Simulation summary

When Co₅Ag₃ (space group Pmm2, no. 25) is calculated with PET-OMat-S (machine-learned potential), the B0 is 132 GPa.

When FeRu5Sn6 (space group C2/m) is calculated with GGA-PBEsol, the B0 is 151 GPa.

When Fe₄InGaN₂ (space group P6̄m2, no. 187) is calculated with MACE-MPA-0 (machine-learned potential), the B0 is 105 GPa.

We ran PET-MAD-S 1.6 (machine-learned potential) on W₂Ru₄IrPt (space group P1, no. 1) and found that its B0 is 270 GPa.

We ran GFN1-xTB (tight binding) on Bi₄SeSTe₄ (space group C2/m, no. 12) (C2/m configuration, 100% heteroatomic pairs) and found that its B0 is 57 GPa.

When Ba₃Ta₂CrO₉ (space group P3̄m1, no. 164) is calculated with MACE-MPA-0 (machine-learned potential), the B0 is 62 GPa.

When SrSnF6 (space group R-3m) is calculated with LDA (remark: doubtful: the cell is unstable against strain in DFT), the B0 is 94 GPa.

When Ni3GaVSe8 (space group R3m) is calculated with PET-OMat-S (machine-learned potential), the B0 is 51 GPa.

When NiV2S4 (space group C2/m) is calculated with GGA-PBEsol, the B0 is 120 GPa.

When Rb₄Ta₃NbO₁₂ (space group Im3̄m, no. 229) is calculated with SevenNet-0 (machine-learned potential), the B0 is 182 GPa.

When NaLiWO4 (space group I-4) is calculated with GGA-PBEsol, the B0 is 31 GPa.

We ran PET-OMat-S+D3(BJ) (machine-learned potential) on CoGa₂SSe₃ (space group P1, no. 1) (remark: not the ground state) and found that its B0 is 49 GPa.

We ran GGA-PBEsol on Pd₆CoSi₇ (space group P4/mmm, no. 123) and found that its B0 is 183 GPa.

We ran r2SCAN+D3(BJ) on C₆Br₆ (space group P2₁/c, no. 14) (keeping the C₆Cl₆ lattice) and found that its B0 is 36 GPa.

We ran rVV10 on C₁₆H₄F₆P₂Te₂ (space group P1̄, no. 2) and found that its B0 is 14 GPa.

When LaFe2Ga (space group P63/mmc) is calculated with PET-OMat-S (machine-learned potential), the B0 is 84 GPa.

We ran SevenNet-l3i5 (machine-learned potential) on B4P3As (space group Amm2) and found that its B0 is 131 GPa.

When Cs₂MnBr₄ (space group I4/mmm, no. 139) is calculated with MACE-MPA-0 (machine-learned potential) (remark: not the ground state), the B0 is 7 GPa.

We ran PET-OMAD-S+D3(BJ) (machine-learned potential) on MgHgZn₂Te₄ (space group Aem2, no. 39) and found that its B0 is 48 GPa.

We ran r²SCAN on In₄Ga₂Sb₃As₃ (space group P4̄m2, no. 115) and found that its B0 is 53 GPa.

We ran GGA-PBEsol on IrRe3 (space group Pm-3m) and found that its B0 is 398 GPa.

We ran SevenNet-0 (machine-learned potential) on Zr2HfTaC2N2 (space group C2/m) and found that its B0 is 255 GPa.

When Ir₈Pt (space group I4/mmm, no. 139) is calculated with GGA-PBEsol, the B0 is 374 GPa.

When FeCoZn (space group P6₃/mmc, no. 194) is calculated with PET-OMat-S (machine-learned potential), the B0 is 155 GPa.